Computed values

Formula & Symmetry & System & Method & E$_{ST}$ [eV] & Level energy relative to the VBM (E − E$_{VBM}$) [eV] & Lattice deformation energy [eV] \\
\hline
SrGa2Si2O8 & C2/c & self-trapped hole & r2SCAN & 1.06 & 2.83 & 1.77 \\